| Formula | Method | Remark | Result |
|---|---|---|---|
| single Mo adatom on a single pseudomorphic layer of Co on Cu(100) | r2SCAN+rVV10 | not checked against measurements; the adatom is metastable, as it's lower once it enters or rearranges the surface; the added element's arrangement is assumed | hopping barrier along the easiest diffusion direction 0.539 eV; activation barrier for atomic exchange between the adatom and the surface layer 0.902 eV |
| Ir adatom on W(110) | r2SCAN+rVV10 | this method missed its lab check on barriers | hopping barrier along the easiest diffusion direction 0.925 eV |
| single Co adatom on the Ru(0001) surface alloy with 25 at.% Al in the outermost layer | PBEsol | not checked against measurements; the added element's arrangement is assumed | hopping barrier along the easiest diffusion direction 0.646 eV |
| a single Ru adatom on Mo(110) under 3% of biaxial tension | RPBE | not checked against measurements | hopping barrier along the easiest diffusion direction 0.650 eV |